At the r²SCAN level, a substitutional gold impurity at the silver site (Au_Ag) (8-fold site) in Ag2CuAsO4 in P1 (site fraction 1/10) (remark: doubtful: the result may have an error that comes from the set-up or the analysis) shows a mean dopant-site bond length (CN = 8) of 2.742 Å. At the GGA-PBEsol level, a substitutional tungsten impurity at the strontium site (W_Sr) in Sr2SnO4 in Cmce (site fraction 1/8) shows a mean dopant-site bond length (CN = 8) of 2.571 Å and a ΔV/V (per-atom volumes) of 6.216 %.